We ran PBE0-D3(BJ)//ωB97X-D3(BJ) on gaseous GeF4(py) (name: tetrafluoro(pyridine)germanium) (remark: not checked against measurements) and found that its vertical ionization energy is 10.80 eV, its IP_ad (cation is a complex of weakly interacting fragments) is 9.59 eV, its EA_v is 0.66 eV, its adiabatic electron affinity Eea is 1.39 eV and its anion vertical electron detachment energy (VEDE) is 1.96 eV.

When gaseous Hf(SH) (name: (sulfanyl)hafnium) is calculated with B2GP-PLYP-D3(BJ)//ωB97X-D3(BJ) (remark: not checked against measurements; spin-contaminated; the neutral has a lower form), the vertical ionization energy is 6.72 eV, the AIE is 6.64 eV, the EA_v is 0.51 eV and the AEA (anion rearranges) is 2.83 eV.

We ran B2GP-PLYP-D3(BJ)//ωB97X-D3(BJ) on gaseous AsF2 (name: arsenic difluoride) (remark: not checked against measurements) and found that its vertical ionization energy is 9.21 eV, its AIE is 9.06 eV, its EA_v is 0.86 eV, its adiabatic electron affinity Eea is 1.08 eV and its anion vertical electron detachment energy (VEDE) is 1.24 eV.

When gaseous IrCp(PH3) (name: (cyclopentadienyl)(phosphine)iridium) is calculated with r²SCAN-D4//ωB97X-D3(BJ) (remark: not checked against measurements), the vertical ionization energy is 6.48 eV, the AIE is 6.29 eV, the EA_v is 0.58 eV, the adiabatic electron affinity Eea is 0.93 eV and the anion vertical electron detachment energy (VEDE) is 1.08 eV.

When gaseous ZrCp2 (name: bis(cyclopentadienyl)zirconium) is calculated with ωB97M-V//ωB97X-D3(BJ) (remark: not checked against measurements), the vertical ionization energy is 5.26 eV, the AIE is 5.20 eV, the EA_v is 0.17 eV, the adiabatic electron affinity Eea is 0.27 eV and the anion vertical electron detachment energy (VEDE) is 0.21 eV.

We ran PBE0-D3(BJ)//ωB97X-D3(BJ) on gaseous Ir(PF3)4 (name: tetrakis(trifluorophosphine)iridium) (remark: not checked against measurements) and found that its vertical ionization energy is 8.11 eV, its AIE is 7.03 eV, its EA_v is 2.81 eV, its adiabatic electron affinity Eea is 3.90 eV and its anion vertical electron detachment energy (VEDE) is 4.82 eV.

When gaseous Ru(EtCp) (name: (ethylcyclopentadienyl)ruthenium) is calculated with PBE0-D3(BJ)//ωB97X-D3(BJ), the vertical ionization energy is 5.57 eV.

When gaseous dmamp (name: 1-dimethylamino-2-methyl-2-propoxyl radical) is calculated with ωB97M-V//ωB97X-D3(BJ) (remark: not checked against measurements), the vertical ionization energy is 7.88 eV, the AIE (cation rearranges) is 4.65 eV, the EA_v is 1.54 eV and the anion vertical electron detachment energy (VEDE) is 2.09 eV.

When gaseous Fe(CO)2 (name: dicarbonyliron) is calculated with B2GP-PLYP-D3(BJ)//ωB97X-D3(BJ) (remark: not checked against measurements; spin-contaminated), the vertical ionization energy is 6.94 eV.

When gaseous W(C2Me2)(CO)4 (name: (2-butyne)tetracarbonyltungsten) is calculated with B2GP-PLYP-D3(BJ)//ωB97X-D3(BJ) (remark: not checked against measurements), the vertical ionization energy is 7.62 eV, the AIE is 7.44 eV, the EA_v is 0.42 eV, the adiabatic electron affinity Eea is 0.86 eV and the anion vertical electron detachment energy (VEDE) is 1.85 eV.

When gaseous Sb(vinyl)3 (name: trivinylantimony) is calculated with PBE0-D3(BJ)//ωB97X-D3(BJ) (remark: not checked against measurements), the vertical ionization energy is 8.31 eV and the AIE (cation rearranges) is 6.37 eV.

When gaseous ScFCl2 (name: dichlorofluoroscandium) is calculated with r²SCAN-D4//ωB97X-D3(BJ) (remark: not checked against measurements), the vertical ionization energy is 11.19 eV, the AIE is 10.64 eV, the EA_v is 1.38 eV, the adiabatic electron affinity Eea is 1.57 eV and the anion vertical electron detachment energy (VEDE) is 1.83 eV.

We ran r²SCAN-D4//ωB97X-D3(BJ) on gaseous Ta(OMe)4 (name: tetramethoxotantalum) (remark: not checked against measurements) and found that its vertical ionization energy is 6.41 eV, its AIE is 4.51 eV, its EA_v is 0.20 eV, its adiabatic electron affinity Eea is 0.53 eV and its anion vertical electron detachment energy (VEDE) is 0.90 eV.

When gaseous MoCl4I (name: tetrachloroiodomolybdenum) is calculated with PBE0-D3(BJ)//ωB97X-D3(BJ) (remark: not checked against measurements), the vertical ionization energy is 8.96 eV and the adiabatic electron affinity Eea is 4.09 eV.

When gaseous InCl2Br (name: bromodichloroindium) is calculated with B2GP-PLYP-D3(BJ)//ωB97X-D3(BJ) (remark: not checked against measurements), the vertical ionization energy is 11.13 eV, the AIE is 10.59 eV, the EA_v is 1.22 eV, the adiabatic electron affinity Eea is 2.43 eV and the anion vertical electron detachment energy (VEDE) is 3.42 eV.

When gaseous borazine is calculated with CCSD(T)//ωB97X-D3(BJ), the vertical ionization energy is 10.38 eV and the AIE is 9.98 eV.